First-principles data

Task: estimate the PBE result for ordered NbAs0.25P0.75 (space group C2, No. 5) (under uniaxial strain of -1% in the [010] direction).
Answer: E_strain 1.075 meV atom⁻¹ and uniaxial stress (+ tensile, − compressive) -2.007 GPa

Q: What does PBEsol give for tetragonal WB (under uniaxial strain of -3% in the [110] direction)?
A: The E_strain is 18.30 meV atom⁻¹ and the uniaxial stress (+ tensile, − compressive) is -19.14 GPa.

Q: What does PET-OMAD-S (machine-learned potential) give for Y3ScO6 (space group R3, No. 146) (+0.5% isotropic strain within the (10-10) plane)?
A: The E_strain is 0.485 meV atom⁻¹ and the direction-averaged in-plane stress σip (positive for tension) is 1.168 GPa.

Task: estimate the PET-OMat-S+D3(BJ) (machine-learned potential) result for ordered AlP0.5As0.5 (space group R3m, No. 160) (+2.4% isotropic strain within the (0001) plane).
Answer: E_strain 13.09 meV atom⁻¹ and direction-averaged in-plane stress σip (positive for tension) 3.935 GPa

Q: What does PBEsol give for 6H-ZnS (ε_biax = +1.6% in the (0001) plane, all other strains zero)?
A: The E_strain is 5.100 meV atom⁻¹ and the direction-averaged in-plane stress σip (positive for tension) is 2.808 GPa.

Q: What does PBE+D3(BJ) give for 1T-HfS2 (space group P-3m1) (-3% biaxial strain in the (0001) plane)?
A: The E_strain is 22.50 meV atom⁻¹ and the direction-averaged in-plane stress σip (positive for tension) is -5.769 GPa.

Task: estimate the PET-OMat-S (machine-learned potential) result for Sn2Ge2SeTe3 (space group Cm, No. 8) (under uniaxial strain of +1.6% in the [001] direction).
Answer: E_strain 0.598 meV atom⁻¹ and uniaxial stress (+ tensile, − compressive) 0.396 GPa

Q: What does Stillinger-Weber (force field) give for cubic HgTe (space group F-43m, No. 216) (under uniaxial strain of +1.6% in the [001] direction)?
A: The E_strain is 0.803 meV atom⁻¹ and the uniaxial stress (+ tensile, − compressive) is 0.482 GPa.

Q: What does PBE give for SnGeSi (space group Cm, No. 8) (ε_biax = +1.6% in the (001) plane, all other strains zero)?
A: The E_strain is 5.203 meV atom⁻¹ and the direction-averaged in-plane stress σip (positive for tension) is 2.016 GPa.

Task: estimate the MACE-MPA-0 (machine-learned potential) result for L12 Ag3In (under uniaxial strain of +2% in the [001] direction).
Answer: E_strain 0.762 meV atom⁻¹ and uniaxial stress (+ tensile, − compressive) 0.669 GPa

Task: estimate the rigid-ion Morse (force field) result for Mg2TiO4 (space group P4122, No. 91) (-1.5% isotropic strain within the (001) plane).
Answer: E_strain 3.010 meV atom⁻¹ and direction-averaged in-plane stress σip (positive for tension) -2.992 GPa

Q: What does PBE give for 3C-SiC (space group F-43m, No. 216) (-1% isotropic strain within the (001) plane)?
A: The E_strain is 2.860 meV atom⁻¹ and the direction-averaged in-plane stress σip (positive for tension) is -4.497 GPa.

Q: What does PBEsol give for Ru4Ge3Si (space group R3) (-0.75% biaxial strain in the (0001) plane)?
A: The E_strain is 2.261 meV atom⁻¹ and the direction-averaged in-plane stress σip (positive for tension) is -3.176 GPa.

Q: What does GFN1-xTB (tight binding) give for ordered Ge0.625Si0.375 (space group Pmm2, No. 25) (under uniaxial strain of +1.5% in the [100] direction)?
A: The E_strain is 1.628 meV atom⁻¹ and the uniaxial stress (+ tensile, − compressive) is 1.464 GPa.

Q: What does PBEsol give for TlGaPAs (space group Pmm2, No. 25) (under uniaxial strain of +2% in the [001] direction)?
A: The E_strain is 1.822 meV atom⁻¹ and the uniaxial stress (+ tensile, − compressive) is 1.236 GPa.

Q: What does r²SCAN+D3(BJ) give for ordered InTe0.5Se0.5 (space group P-6m2, No. 187) (+1.5% isotropic strain within the (0001) plane)?
A: The E_strain is 3.222 meV atom⁻¹ and the direction-averaged in-plane stress σip (positive for tension) is 1.048 GPa.